Computed values

When an O vacancy with added F (charge +1; 0.5 Å into the amorphous HfO2 from the interface; nearest its centre are F at 0.0 Å, Hf at 1.9 Å and O at 2.6 Å) in a stack of HfO$_2$ (amorphous) on WSe$_2$ (monolayer) is calculated with PBEsol on HSE06+D3(BJ) geometries (remark: atoms' shifts narrowly missed their lab check; one small model of the interface; includes a wider rearrangement of the stack; atoms move off their sites), the initial-state Hf 4f binding-energy shift caused by the defect (one atom 3.3 Å from the defect's centre) is 0.03 eV, the initial-state O 1s binding-energy shift caused by the defect (one atom 3.4 Å from the defect's centre) is -0.68 eV, the initial-state Hf 4f binding-energy shift caused by the defect (one atom 3.5 Å from the defect's centre) is 0.19 eV, the initial-state O 1s binding-energy shift caused by the defect (one atom 3.6 Å from the defect's centre) is 0.13 eV, the initial-state O 1s binding-energy shift caused by the defect (one atom 3.7 Å from the defect's centre) is -0.27 eV and the initial-state O 1s binding-energy shift caused by the defect (mean over 2 atoms 3.9 Å from the defect's centre) is 0.45 eV.

When hydrogen at an interstitial site next to an oxygen-site vacancy (H$_{\mathrm{i}}$–V$_{\mathrm{O}}$) in monoclinic HfO$_2$ [P2$_1$/c] (O site with Hf coordination number 3 and average bond distance 2.08 Å, supercell moment 1 μB for charge +2, 0 μB for charge +1, metastable atomic arrangement for charge +2) is calculated with HSE (remark: one charge is never the lowest (negative U); the pair isn't bound at some charges; such values missed their lab check), the relaxation energy (charge +2, from the geometry of charge +1) is 0.49 eV, the Huang Rhys factor (charge +2, from the geometry of charge +1) is 12, the effective phonon energy (charge +2, along the +2/+1 configuration coordinate) is 24 meV, the relaxation energy (charge +1, from the geometry of charge +2) is 1.19 eV, the Huang Rhys factor (charge +1, from the geometry of charge +2) is 35 and the effective phonon energy (charge +1, along the +2/+1 configuration coordinate) is 29 meV.